Computed values

| Formula | Case | Functional | Remark | Result |
|---|---|---|---|---|
| the aqueous cleavage of the Si-Si bond of Si(NH2)3-SiH3 (a cluster model of silicon-rich nitride) by F⁻ | 3 further explicit waters, etchant at 1 mol/L, associative path | PBE0-D3(BJ)/SMD//B3LYP-D4 | this method missed its lab check; the change with temperature is unreliable | log₁₀(k_TST/s⁻¹) per bond (80 °C, [etchant] = 1 M) 2.0 |
| Mo–O bond cleavage in MoO₂(OH)-OMoO₂OH (a cluster model of MoO₃) by HBr in aqueous solution | 3 further explicit waters, etchant at 1 mol/L, its parts already together, a path on which the metal first binds the new group | PBE0-D3(BJ)/SMD//B3LYP-D4 | this method missed its lab check; the change with temperature is unreliable; the vibrations don't confirm a saddle; the metal has fewer neighbors than in many solids, so may react far more easily than its film; the metal may hold too few waters; ωB97M-V's barriers on metals are below measured ones; forms with a further bridge, which can be much lower, were left out | log10(k_Eyring/s⁻¹) per bond at 80 °C with 1 mol/L pre-associated etchant 2.9 |
| HF/H₃O⁺-mediated cleavage of the Sn–N bond in aqueous solution (oxidised tin nitride surface modelled as a SnF₃-NHSn(OH)₃ cluster) | 3 further explicit waters, etchant at 1 mol/L, its parts already together, a path on which the metal first binds the new group | LC-ωPBE-D3(BJ)/SMD//B3LYP-D4 | this method missed its lab check; the change with temperature is unreliable; the metal has fewer neighbors than in many solids, so may react far more easily than its film; the metal may hold too few waters; ωB97M-V's barriers on metals are below measured ones; forms with a further bridge, which can be much lower, were left out | log10(k_Eyring/s⁻¹) per bond at 80 °C with 1 mol/L pre-associated etchant -1.5 |
| Si–O bond-breaking reaction of the SiO₂ model cluster Si(OSiH₃)(OH)F-OSiH₃ with HF and HCl in water | 3 further explicit waters, etchant at 1 mol/L, its parts already together, associative path | ωB97M-V/C-PCM//B3LYP-D4 | this method missed its lab check; the change with temperature is unreliable | log10(k_Eyring/s⁻¹) per bond at 80 °C with 1 mol/L pre-associated etchant 2.5 |
| aqueous cleavage of the Zn-O bond of Zn(OH)(H2O)2-OIn(OH)2(H2O) (a cluster model of an oxide of In, Ga, Zn or Sn, such as IGZO or ITO) by H2O2 (keeping its O-O bond) | 3 further explicit waters, etchant at 1 mol/L, a path on which the metal first binds the new group | ωB97M-V/C-PCM//B3LYP-D4 | this method missed its lab check; the change with temperature is unreliable; the metal has fewer neighbors than in many solids, so may react far more easily than its film; the metal may hold too few waters; ωB97M-V's barriers on metals are below measured ones; forms with a further bridge, which can be much lower, were left out | log₁₀(k_TST/s⁻¹) per bond (80 °C, [etchant] = 1 M) 8.0 |
| Ge(GeH₃)(OH)₂-GeH₃ + F⁻ reaction in water (Ge-Ge cleavage, Ge cluster model) | 6 further explicit waters, etchant at 1 mol/L, associative path | PBE0-D3(BJ)/SMD//B3LYP-D4 | this method missed its lab check; the change with temperature is unreliable; ωB97M-V's barriers for Ge and SiGe are far above those from measured etch rates | log₁₀(k_TST/s⁻¹) per bond (80 °C, [etchant] = 1 M) -4.1 |
| the aqueous oxidation of the Ga-P bond of Ga(OH)2(H2O)-PH2 (a cluster model of GaP) by H2O2 | 3 further explicit waters, etchant at 1 mol/L, multistep oxidation | PBE0-D3(BJ)/SMD//B3LYP-D4 | this method missed its lab check; the metal has fewer neighbors than in many solids, so may react far more easily than its film; the metal may hold too few waters; ωB97M-V's barriers on metals are below measured ones | log₁₀(k_TST/s⁻¹) per bond (25 °C, [etchant] = 1 M) -4.2 |
| attack of two HF on the Si-C bond of Si(OH)F₂-CH₂SiH₃ (cluster model for SiC or SiCO) in water | 3 further explicit waters, etchant at 1 mol/L, its parts already together, associative path | r2SCAN-D4/SMD//B3LYP-D4 | this method missed its lab check; the change with temperature is unreliable; B3LYP-D4 and ωB97M-V disagree, so the saddle may be misplaced | log10(k_Eyring/s⁻¹) per bond at 80 °C with 1 mol/L pre-associated etchant -6.5 |
| H₂O₂ oxidation of the Si–H bond of the Si model cluster SiH(SiH₃)₂–H in water | 6 further explicit waters, etchant at 1 mol/L, multistep oxidation | r2SCAN-D4/SMD//B3LYP-D4 | this method missed its lab check; the change with temperature is unreliable | log₁₀(k_TST/s⁻¹) per bond (80 °C, [etchant] = 1 M) -3.4 |
| aqueous Si–N hydrolysis of the Si(NH₂)₃-NH₂ cluster model of SiN_x with water as the attacking species | 1 further explicit water, in pure water, associative path | PBE0-D3(BJ)/SMD//B3LYP-D4 | this method missed its lab check; the change with temperature is unreliable; ωB97M-V's Si-N barriers are far below those from measured etch rates | log10 of the per-bond transition state theory rate in s⁻¹ at 80 °C in pure H2O -0.7; log10 of the per-bond transition state theory rate in s⁻¹ at 160 °C in pure H2O 0.4 |
| aqueous-phase HCl attack cleaving the Hf–N linkage of the HfF₃-NH₂ cluster representing an oxidized hafnium nitride surface | 3 further explicit waters, etchant at 1 mol/L, its parts already together, a path on which the metal first binds the new group | r2SCAN-D4/SMD//B3LYP-D4 | this method missed its lab check; the change with temperature is unreliable; the metal has fewer neighbors than in many solids, so may react far more easily than its film; the metal may hold too few waters; ωB97M-V's barriers on metals are below measured ones | log10(k_Eyring/s⁻¹) per bond at 80 °C with 1 mol/L pre-associated etchant 6.1 |
| reaction SiF₃-SiH₂OH + F⁻ (Si-Si cleavage, aqueous, Si cluster model) | 3 further explicit waters, etchant at 1 mol/L, associative path | DLPNO-CCSD(T)/CBS//B3LYP-D4 plus ωB97M-V/SMD solvation | this method missed its lab check; the change with temperature is unreliable | log₁₀(k_TST/s⁻¹) per bond (80 °C, [etchant] = 1 M) -0.8 |
| aqueous cleavage of the Si-C bond of Si(OH)F2-CH2SiH3 (a cluster model of SiC or SiCO) by water (helped by NH3) | 3 further explicit waters, etchant at 1 mol/L, associative path | LC-ωPBE-D3(BJ)/SMD//B3LYP-D4 | this method missed its lab check; the change with temperature is unreliable | log₁₀(k_TST/s⁻¹) per bond (80 °C, [etchant] = 1 M) -9.4 |
| the aqueous cleavage of the Si-O bond of Si(OH)3-OGa(OH)2(H2O) (a cluster model of a silicate of Ga) by HF | 3 further explicit waters, etchant at 1 mol/L, associative path | PBE0-D3(BJ)/SMD//B3LYP-D4 | this method missed its lab check; the change with temperature is unreliable; the metal has fewer neighbors than in many solids, so may react far more easily than its film; the metal may hold too few waters; forms with a further bridge, which can be much lower, were left out | log₁₀(k_TST/s⁻¹) per bond (80 °C, [etchant] = 1 M) 5.4 |
| the aqueous cleavage of the Si-H bond of SiH-H on an edge of a ten-atom cage cut from silicon and capped with H, as on a (100) face (a cluster model of silicon) by HF2⁻ | 3 further explicit waters, etchant at 1 mol/L, associative path | r2SCAN-D4/SMD//B3LYP-D4 | this method missed its lab check; the change with temperature is unreliable | log₁₀(k_TST/s⁻¹) per bond (80 °C, [etchant] = 1 M) 0.1 |
| aqueous-phase rupture of the Si–O linkage in Si(OSiH₃)(OH)F-OSiH₃, a cluster mimicking SiO₂, by a pair of HF molecules | 3 further explicit waters, etchant at 1 mol/L, its parts already together, associative path | r2SCAN-D4/SMD//B3LYP-D4 | this method missed its lab check; the change with temperature is unreliable | log10(k_Eyring/s⁻¹) per bond at 80 °C with 1 mol/L pre-associated etchant 4.7 |